Computed values

According to GGA-PBEsol, rhombohedral BaCaSbBr [No. 166] has a V/N of 37.1 Å³ per atom.
According to GGA-PBEsol, monoclinic Ba$_2$ZnO$_2$I$_2$ [No. 12] has a V/N of 26.7 Å³ per atom.